DFT results

crystal; space group; theory; energy of formation [eV/atom]
KLuSeTe; Pmm2; PET-OMat-S (machine-learned potential); -1.29